Calculated properties

Formula  Symmetry  System  Theory  Remark  Substitution energy E_sub [eV]
In₄Al₃Sb₇  Imm2  Cd-for-In substitution (Cd(In)) (site 2 of 2), 1-in-8 replacement  HSE06  doubtful: it includes the strain energy of another functional's geometry  0.80
SrPd₃P  C2/m  Cd-for-Pd substitution (Cd(Pd)) (12-fold site), 1-in-18 replacement  PBEsol  -  0.82
Ti₅Rh₃  P6₃/mcm  Mo-for-Ti substitution (Mo(Ti)) (8-fold site), 1-in-20 replacement  PET-OMat-S (machine-learned potential)  -  0.69
IrGe₄  P3₁21  Ca-for-Ir substitution (Ca(Ir)), 1-in-6 replacement  SCAN  doubtful: it includes the strain energy of another functional's geometry  2.70
CaMg4Rh  Pmma  Ag substituting for Mg (6-fold site), 1 in 16  LAK  doubtful: it includes the strain energy of another functional's geometry  0.34
BaTaRuAs₂  I-4m2  Al-for-As substitution (Al(As)), 1-in-10 replacement  PBEsol  -  1.69
ZrTiTa₂N₄  Pmm2  Pb-for-Ti substitution (Pb(Ti)), 1-in-4 replacement  PBEsol  -  7.20
ordered Hg₀.₅Zn₀.₅S  I-42d  Ga-for-Zn substitution (Ga(Zn)), 1-in-8 replacement  MACE-MPA-0 (machine-learned potential)  -  0.25
SrSc₂O₄  Fd-3m  Sn-for-Sc substitution (Sn(Sc)), 1-in-8 replacement  HSE06  -  7.06
kesterite Cu₂ZnGeTe₄  -  Zr-for-Cu substitution (Zr(Cu)) (site 2 of 2), 1-in-8 replacement  r2SCAN  -  -0.04
Zr₂Al₂Si₂C₅  R-3m  O-for-C substitution (O(C)) (4-fold site), 1-in-15 replacement  PBEsol  -  -2.74
SnGeSi₂O₈  P-4  N-for-O substitution (N(O)) (next to 1 Si), 1-in-16 replacement  SevenNet-l3i5 (machine-learned potential)  -  4.90